Calculated properties

At the r²SCAN+rVV10 level, Tl3La2NpSe6 in C2/m shows a NN Np–Se separation of 2.95 Å, a NN La–Se separation of 3.01 Å and a NN Tl–Se separation of 3.31 Å.